{"formula": "amorphous-phase Al2O3, θ(F) = 7.2 nm⁻²", "case": "ligand transfer F* + SiCl3(CH3) → Cl* + SiFCl2(CH3), which hands Cl to a top Al atom (originally bonded to 2 O and 2 F), lateral cell area of 1.11 nm²", "xc": "HSE06-D3(BJ)//r²SCAN+rVV10", "remark": "not checked against measurements; one patch of a glass that a learned potential made; the surface is metastable, as it has a lower form", "energy of the deepest well located, relative to the separated reactants [eV]": -1.21, "reaction energy from the strongest-bound state located to the separated products [eV]": 0.92}
{"formula": "amorphous Ga-Zn-O with Ga:Zn = 1:5", "case": "Zn atom (bonded to 4 O; 3.49 Å from the defect) at an O vacancy holding one H (charge -1; as H on metal; the missing O was bonded to 4 Zn; nearest metals Zn at 1.6 Å, Zn at 1.8 Å, Zn at 1.8 Å, Zn at 2.5 Å and Zn at 3.4 Å)", "xc": "LAK on r²SCAN geometries", "remark": "such values missed their lab check; a learned potential made the glass; metals trap two of the electrons, and in HSE06 such forms are almost never as stable as charge +1", "zinc-67 quadrupolar coupling C_Q [MHz]": -15.5}
{"formula": "Mo", "sg": "Im-3m, cubic", "case": "decohesion at a (100) layer of chromium atoms substituting for molybdenum, Γ_Cr = 2.52 nm⁻² (1 per 4 primitive 2D cells), cell charge q = 0, cut between atomic planes spaced by 1.58 Å, post-cleavage state with Cr on the geometry-optimized surface", "xc": "DFT (r2SCAN)", "remark": "r2SCAN probably overstates the clean faces' magnetism", "WF (of the face with Cr) [eV]": 3.73}
{"formula": "rutile-type TiO2 with 2 substitutional Al on the Ti sublattice and 1 vacancy on the O sublattice per 8-formula-unit cell", "case": "lowest-energy configuration found, (101) film strained 50% of the way to the MoO2 lattice, space group P1, ideal rutile axes", "xc": "DFT (PBEsol)", "remark": "not checked against measurements; the film keeps a shear from its dopants' order", "unit-cell dimension a [angstrom]": 4.577, "length of lattice vector b [angstrom]": 4.698, "cell length c [angstrom]": 2.927}
{"formula": "near-interfacial Ge_i defect in a heterostructure of HfO2/SiO2 on Si0.75Ge0.25(001) epitaxially strained to Si", "case": "2.3 Å into the amorphous SiO2 from interface 4, the lower (001) face of Si0.75Ge0.25 against SiO2, bonded to 3 O at charge +2, bonded to 1 H + 1 O + 1 Si at charge 0", "xc": "DFT (r2SCAN)", "remark": "one site in one model; one charge is only metastable; the defect moves or rebonds away from this site; the same calculation in HSE06 missed its lab check", "trap energy ET − EV for the +2/0 transition, with respect to the Si0.75Ge0.25 valence band [eV]": -0.70, "trap energy ET − EV for the +1/0 transition, with respect to the Si0.75Ge0.25 valence band [eV]": -1.04}
{"formula": "amorphous phase of In-Ga-Zn-O with 2:1:2 cation stoichiometry", "case": "O atom (bonded to 2 In and 2 Zn; 3.78 Å from the defect) at interstitial H (charge -1; as a hydroxyl; nearest metals In at 2.6 Å, In at 2.6 Å, Zn at 2.8 Å, In at 2.9 Å and Zn at 3.1 Å)", "xc": "HSE06 on r²SCAN geometries", "remark": "such values missed their lab check; a learned potential made the glass; it may ionize in a larger cell; metals trap two of the electrons, and in HSE06 such forms are almost never as stable as charge +1", "oxygen-17 quadrupolar coupling C_Q [MHz]": 1.76}
{"formula": "β-Ga2O3", "sg": "C2/m", "case": "vacancy of Ga next to interstitial H, on the Ga site with 4 O neighbours at a mean 1.84 Å, net spin 2 μB at charge 0 and 1 μB at charge -1, in a metastable form at charge 0", "xc": "DD-r²SCAN", "remark": "one charge is never the lowest (negative U); the spin is unsure", "acceptor ionization energy (-/0) [eV]": 1.78, "(-/0) level's depth below the conduction band minimum [eV]": 3.77}
{"formula": "OH-terminated α-cristobalite SiO2(101) with 4.9 OH nm⁻² as single silanols", "case": "reaction Ta-O-H* + AlMe3 → Ta-O-AlMe2* + CH4 (next cycle's ligand exchange; following O-H* + TaCl5 → O-TaCl4* + HCl and then O-TaCl4* + H2O → O-TaCl3(OH)* + HCl and then O-TaCl3(OH)* + H2O → O-TaCl2(OH)2* + HCl and then O-TaCl2(OH)2* + H2O → O-TaCl(OH)3* + HCl and then O-TaCl(OH)3* + H2O → O-Ta(OH)4* + HCl; the grafted Ta is bonded to one O and one OH of the surface), periodic cell with a 1.63 nm² cross section", "xc": "HSE06-D3(BJ)//r²SCAN+rVV10", "E_LUMO − E_vac of the slab after reaction, with any gaseous byproduct removed [eV]": -1.93}